DFT results

According to PBEsol+U, Cl6 Li2 Mn1 Pb1 (#148) has a magnetic moment of 0.5 μB/atom.
At the r²SCAN level, Y substituting for Ta in Ta4N5 (I4/m) (1 in 16) shows a density of states within about 0.4 eV of the Fermi level of 0.170 states/eV per atom.
At the GGA-PBEsol level, Sc substituting for Sn in Cu2ZnSnS4 (I-4) (1 in 4) shows a substitution energy of -2.7 eV.
According to r²SCAN, an Al<sub>Ga</sub> center in Ga1 Sc2 Zn1 (#123) (1 of 8 replaced) has a lattice constant a of 4.710 Å, a lattice constant c of 3.342 Å, a mean distance from the doped site to its 8 nearest neighbours of 2.918 Å and a change in volume per atom of 0.277 %.